Task: estimate the r²SCAN result for a Sc₃IrC₄(110) slab [C2/m].
Answer: surface energy σ 1.6 J/m^2

Task: estimate the Boltzmann equation in r2SCAN result for double perovskite tricalcium tungstate.
Answer: off-diagonal fraction κOD/κL at 300 K (BTE, r2SCAN) 22.97 %, max-to-min anisotropy ratio of the phonon thermal conductivity at 300 K from r²SCAN BTE calculations 1.10, smallest eigenvalue of the κL tensor at 300 K (r2SCAN-BTE) 2.62 W/(m K), mean phonon Γ/ω (r2SCAN, 300 K) 3.9 % and Tr(κL)/3 (r2SCAN, T = 300 K) 2.75 W/(m K)